DFT results

When zinc blende SiGe ((001) biaxial strain, ε = -1.5%) is calculated with SevenNet-0 (machine-learned potential), the lowest ω_opt(Γ) (< 0 if imaginary) is 333.9 cm⁻¹.
We ran DFT-LDA on lead iron tantalate (space group P4/mmm, tetragonal) ((001) biaxial strain, ε = +0.8%) (remark: not the ground state) and found that its net spin moment is 0.4 μ_B/atom.